WSb2O6 in P-3, trigonal; r²SCAN+D4; density ρ 5.65 g/cm^3; vs observed: WSb2O6 (tungstibite, P21212): density = 6.9 g/cm³ (single crystal)